DFT results

| Crystal | System | Functional | Remark | Result |
|---|---|---|---|---|
| reaction MoCpN(CO)* → MoN(CO)* + (Cp)* on Mo(110) | - | harmonic transition-state theory on optB88-vdW//rev-vdW-DF2 | the same calculation in rev-vdW-DF2 missed its lab check on barriers; only an estimate, as no saddle converged | base-10 logarithm of the forward reaction rate constant in s⁻¹ at 200 °C -3.2; base-10 logarithm of the forward reaction rate constant in s⁻¹ at 300 °C -0.5; base-10 logarithm of the forward reaction rate constant in s⁻¹ at 400 °C 1.5; log10 k_b (s⁻¹ per site, unit coverages) at 300 °C 3.1 |
| decomposition of adsorbed CH3CO to adsorbed CH3 and adsorbed CO on the Ir(111) surface | - | harmonic transition-state theory on optB88-vdW//rev-vdW-DF2 | the same calculation in rev-vdW-DF2 missed its lab check on barriers | base-10 logarithm of the forward reaction rate constant in s⁻¹ at 200 °C -0.7; base-10 logarithm of the forward reaction rate constant in s⁻¹ at 300 °C 1.8; base-10 logarithm of the forward reaction rate constant in s⁻¹ at 400 °C 3.5; log10 k_b (s⁻¹ per site, unit coverages) at 300 °C -4.5 |
| SiH2F* → SiH2* + F* on Ru(0001) | - | harmonic transition-state theory on optB88-vdW//rev-vdW-DF2 | the same calculation in rev-vdW-DF2 missed its lab check on barriers | base-10 logarithm of the forward reaction rate constant in s⁻¹ at 200 °C -1.9; base-10 logarithm of the forward reaction rate constant in s⁻¹ at 300 °C 0.7; base-10 logarithm of the forward reaction rate constant in s⁻¹ at 400 °C 2.5; log10 k_b (s⁻¹ per site, unit coverages) at 300 °C 9.7 |
| the reaction SiH2CH3* → CH3* + SiH2* on Si-terminated C49-TiSi2(021) (axes a < c < b) | - | harmonic transition-state theory on optB88-vdW//rev-vdW-DF2 | the same calculation in rev-vdW-DF2 missed its lab check on barriers | base-10 logarithm of the forward reaction rate constant in s⁻¹ at 200 °C -2.9; base-10 logarithm of the forward reaction rate constant in s⁻¹ at 300 °C -0.2; base-10 logarithm of the forward reaction rate constant in s⁻¹ at 400 °C 1.7; log10 k_b (s⁻¹ per site, unit coverages) at 300 °C 0.8 |
| the reaction CHOH* → CH* + OH* on Ni-terminated δ-Ni2Si(100) (axes b < a < c) | - | harmonic transition-state theory on r2SCAN+rVV10//rev-vdW-DF2 | the same calculation in rev-vdW-DF2 missed its lab check on barriers | base-10 logarithm of the forward reaction rate constant in s⁻¹ at 200 °C 4.6; base-10 logarithm of the forward reaction rate constant in s⁻¹ at 300 °C 6.1; base-10 logarithm of the forward reaction rate constant in s⁻¹ at 400 °C 7.1; log10 k_b (s⁻¹ per site, unit coverages) at 300 °C -2.0 |
| elementary step CH2NH* → CH2N* + H* on β-Mo2N(001) (Mo/N termination) | - | harmonic transition-state theory on rev-vdW-DF2 | this method missed its lab check on barriers | base-10 logarithm of the forward reaction rate constant in s⁻¹ at 200 °C 2.0; base-10 logarithm of the forward reaction rate constant in s⁻¹ at 300 °C 4.0; base-10 logarithm of the forward reaction rate constant in s⁻¹ at 400 °C 5.5; log10 k_b (s⁻¹ per site, unit coverages) at 300 °C 2.3; log10 of the probability of reaction per surface impingement from the gas at 300 °C 0.0 |
| reaction CH3CH2CH2CH2* → CH3CH2CH2CH* + H* on Ru/Si-terminated CsCl-type RuSi(110) | - | harmonic transition-state theory on optB88-vdW//rev-vdW-DF2 | the same calculation in rev-vdW-DF2 missed its lab check on barriers | base-10 logarithm of the forward reaction rate constant in s⁻¹ at 200 °C 4.6; base-10 logarithm of the forward reaction rate constant in s⁻¹ at 300 °C 6.1; base-10 logarithm of the forward reaction rate constant in s⁻¹ at 400 °C 7.1; log10 k_b (s⁻¹ per site, unit coverages) at 300 °C 9.6 |
| BC_ad → B_ad + C_ad on TaSi2(10-12) (Si termination) | - | harmonic transition-state theory on optB88-vdW//rev-vdW-DF2 | the same calculation in rev-vdW-DF2 missed its lab check on barriers | base-10 logarithm of the forward reaction rate constant in s⁻¹ at 200 °C -3.5; base-10 logarithm of the forward reaction rate constant in s⁻¹ at 300 °C -0.6; base-10 logarithm of the forward reaction rate constant in s⁻¹ at 400 °C 1.4 |
| SiI3CH2CHCH2(ads) → CH2CHCH2(ads) + SiI3(ads) on mixed-terminated (Co/Si) CoSi(100) | - | harmonic transition-state theory on RPBE//rev-vdW-DF2 | a lower path, on which other bonds change too, may exist | base-10 logarithm of the forward reaction rate constant in s⁻¹ at 200 °C 3.2; base-10 logarithm of the forward reaction rate constant in s⁻¹ at 300 °C 5.1; base-10 logarithm of the forward reaction rate constant in s⁻¹ at 400 °C 6.4; log10 k_b (s⁻¹ per site, unit coverages) at 300 °C -6.2; log10 of the probability of reaction per surface impingement from the gas at 300 °C -10.6 |
| SiIN(C(CH3)(NCH3))(CH3)* → Me-amd* + SiI* on the Si-terminated CoSi2(111) surface | Me-amd: N,N'-dimethylacetamidinate | harmonic transition-state theory on RPBE//rev-vdW-DF2 | - | base-10 logarithm of the forward reaction rate constant in s⁻¹ at 200 °C -0.1; base-10 logarithm of the forward reaction rate constant in s⁻¹ at 300 °C 2.1; base-10 logarithm of the forward reaction rate constant in s⁻¹ at 400 °C 3.7; log10 k_b (s⁻¹ per site, unit coverages) at 300 °C 1.5 |
| TiH(NH)(a) → Ti(NH)(a) + H(a) on TiN(100)-N/Ti | - | harmonic transition-state theory on r2SCAN+rVV10//rev-vdW-DF2 | the same calculation in rev-vdW-DF2 missed its lab check on barriers | base-10 logarithm of the forward reaction rate constant in s⁻¹ at 200 °C -3.3; base-10 logarithm of the forward reaction rate constant in s⁻¹ at 300 °C -0.3; base-10 logarithm of the forward reaction rate constant in s⁻¹ at 400 °C 1.7; log10 k_b (s⁻¹ per site, unit coverages) at 300 °C 9.9 |
| reaction Ru(acac)(CO)2* → Ru(acac)(CO)* + CO* on Al-terminated RuAl(100) | acac: acetylacetonate | harmonic transition-state theory on rev-vdW-DF2 | this method missed its lab check on barriers | base-10 logarithm of the forward reaction rate constant in s⁻¹ at 200 °C -3.6; base-10 logarithm of the forward reaction rate constant in s⁻¹ at 300 °C -0.6; base-10 logarithm of the forward reaction rate constant in s⁻¹ at 400 °C 1.5; log10 k_b (s⁻¹ per site, unit coverages) at 300 °C 6.6 |
| decomposition of adsorbed CH3OH to adsorbed CH3 and adsorbed OH on the Co(0001) surface | - | harmonic transition-state theory on optB88-vdW//rev-vdW-DF2 | the same calculation in rev-vdW-DF2 missed its lab check on barriers; the path may rise further; a lower path, on which other bonds change too, may exist; only an estimate, as no saddle converged | base-10 logarithm of the forward reaction rate constant in s⁻¹ at 200 °C 2.1; base-10 logarithm of the forward reaction rate constant in s⁻¹ at 300 °C 3.7; base-10 logarithm of the forward reaction rate constant in s⁻¹ at 400 °C 4.9; log10 k_b (s⁻¹ per site, unit coverages) at 300 °C -4.0; log10 of the probability of reaction per surface impingement from the gas at 300 °C -7.2 |
| *Ni(CO)4 → *Ni(CO)3 + *CO on NiAl(110) (Al/Ni-terminated, Ni precoverage 22.4 nm⁻²) | slab cell with a surface area of 0.94 nm² | harmonic transition-state theory on r2SCAN+rVV10//rev-vdW-DF2 | the same calculation in rev-vdW-DF2 missed its lab check on clean surfaces' barriers; the surface itself rearranges; may include the slab's own magnetism; an adsorbed state may be short-lived; it may split as it lands; may be too fast, as any rise to the separated fragments isn't counted | base-10 logarithm of the forward reaction rate constant in s⁻¹ at 200 °C 11.1; base-10 logarithm of the forward reaction rate constant in s⁻¹ at 300 °C 11.4; base-10 logarithm of the forward reaction rate constant in s⁻¹ at 400 °C 11.6 |
| reaction Ir(C2H4)2(Cp)* → Ir(C2H4)2* + (Cp)* on Al/Ir-terminated IrAl(110) | - | harmonic transition-state theory on r2SCAN+rVV10//rev-vdW-DF2 | the same calculation in rev-vdW-DF2 missed its lab check on barriers; the path may rise further; a lower path, on which other bonds change too, may exist; only an estimate, as no saddle converged | base-10 logarithm of the forward reaction rate constant in s⁻¹ at 200 °C -2.0; base-10 logarithm of the forward reaction rate constant in s⁻¹ at 300 °C 0.4; base-10 logarithm of the forward reaction rate constant in s⁻¹ at 400 °C 2.1; log10 k_b (s⁻¹ per site, unit coverages) at 300 °C -18.4; log10 of the probability of reaction per surface impingement from the gas at 300 °C -10.2 |
| reaction Cu(acac)* → Cu* + acac* on Al-terminated θ-CuAl2(001) | acac: acetylacetonate | harmonic transition-state theory on r2SCAN+rVV10//rev-vdW-DF2 | the same calculation in rev-vdW-DF2 missed its lab check on barriers; the surface itself rearranges; the saddle has no imaginary mode on a rigid slab | base-10 logarithm of the forward reaction rate constant in s⁻¹ at 200 °C 9.5; base-10 logarithm of the forward reaction rate constant in s⁻¹ at 300 °C 10.1; base-10 logarithm of the forward reaction rate constant in s⁻¹ at 400 °C 10.5; log10 k_b (s⁻¹ per site, unit coverages) at 300 °C 6.4 |
| *CH3CC → *CH2CC + *H on Al3Ta(110) (Al-terminated) | - | harmonic transition-state theory on r2SCAN+rVV10//rev-vdW-DF2 | the same calculation in rev-vdW-DF2 missed its lab check on barriers | base-10 logarithm of the forward reaction rate constant in s⁻¹ at 200 °C -1.4; base-10 logarithm of the forward reaction rate constant in s⁻¹ at 300 °C 1.0; base-10 logarithm of the forward reaction rate constant in s⁻¹ at 400 °C 2.7; log10 k_b (s⁻¹ per site, unit coverages) at 300 °C 5.3 |
| the reaction CH3CH(CH3)NCHCNC(CH3)CH3* → CH3CH(CH3)NCHCNC(CH2)CH3* + H* on Ni(111) | - | harmonic transition-state theory on rev-vdW-DF2 | this method missed its lab check on barriers | base-10 logarithm of the forward reaction rate constant in s⁻¹ at 200 °C 5.0; base-10 logarithm of the forward reaction rate constant in s⁻¹ at 300 °C 6.2; base-10 logarithm of the forward reaction rate constant in s⁻¹ at 400 °C 7.1; log10 k_b (s⁻¹ per site, unit coverages) at 300 °C 6.5 |
| elementary step Al(CH3CH(CH2)CH3)Br2* → CH3CH(CH2)CH3* + AlBr2* on Al3Ti(110) with Al termination | - | harmonic transition-state theory on RPBE//rev-vdW-DF2 | - | base-10 logarithm of the forward reaction rate constant in s⁻¹ at 200 °C 7.3; base-10 logarithm of the forward reaction rate constant in s⁻¹ at 300 °C 8.1; base-10 logarithm of the forward reaction rate constant in s⁻¹ at 400 °C 8.7; log10 k_b (s⁻¹ per site, unit coverages) at 300 °C 8.4; log10 of the probability of reaction per surface impingement from the gas at 300 °C -3.4 |
| decomposition of surface-bound H2 to 2 surface-bound hydrogen atoms on the W(110) facet | - | harmonic transition-state theory on RPBE//rev-vdW-DF2 | - | base-10 logarithm of the forward reaction rate constant in s⁻¹ at 200 °C 13.0; base-10 logarithm of the forward reaction rate constant in s⁻¹ at 300 °C 13.0; base-10 logarithm of the forward reaction rate constant in s⁻¹ at 400 °C 13.0; log10 k_b (s⁻¹ per site, unit coverages) at 300 °C 4.7; log10 of the probability of reaction per surface impingement from the gas at 300 °C -0.1 |
| the reaction AlI3* → AlI2* + I* on Al/Sc-terminated Al3Sc(111) | - | harmonic transition-state theory on r2SCAN+rVV10//rev-vdW-DF2 | the same calculation in rev-vdW-DF2 missed its lab check on barriers | base-10 logarithm of the forward reaction rate constant in s⁻¹ at 200 °C 10.4; base-10 logarithm of the forward reaction rate constant in s⁻¹ at 300 °C 10.7; base-10 logarithm of the forward reaction rate constant in s⁻¹ at 400 °C 11.0; log10 k_b (s⁻¹ per site, unit coverages) at 300 °C 9.9; log10 of the probability of reaction per surface impingement from the gas at 300 °C 0.0 |
| dissociation of adsorbed CH2C to adsorbed CH2 and C on the Si termination of PtSi(011) (cell with b < a < c) | - | harmonic transition-state theory on RPBE//rev-vdW-DF2 | the surface itself rearranges | base-10 logarithm of the forward reaction rate constant in s⁻¹ at 200 °C -13.4; base-10 logarithm of the forward reaction rate constant in s⁻¹ at 300 °C -8.8; base-10 logarithm of the forward reaction rate constant in s⁻¹ at 400 °C -5.5 |
| Ta(CH2)(CH3)2Cl2* decomposition to Ta(CH3)2Cl2* and CH2* over the N-terminated (10-11) facet of epsilon-TaN | - | harmonic transition-state theory on optB88-vdW//rev-vdW-DF2 | the same calculation in rev-vdW-DF2 missed its lab check on barriers | base-10 logarithm of the forward reaction rate constant in s⁻¹ at 200 °C 7.6; base-10 logarithm of the forward reaction rate constant in s⁻¹ at 300 °C 8.6; base-10 logarithm of the forward reaction rate constant in s⁻¹ at 400 °C 9.3; log10 k_b (s⁻¹ per site, unit coverages) at 300 °C 5.6 |
| CHCHCCHO* → CHCHCCO* + H* on Cu(111) | - | harmonic transition-state theory on rev-vdW-DF2 | this method missed its lab check on barriers | base-10 logarithm of the forward reaction rate constant in s⁻¹ at 200 °C 4.7; base-10 logarithm of the forward reaction rate constant in s⁻¹ at 300 °C 6.3; base-10 logarithm of the forward reaction rate constant in s⁻¹ at 400 °C 7.4; log10 k_b (s⁻¹ per site, unit coverages) at 300 °C 7.7 |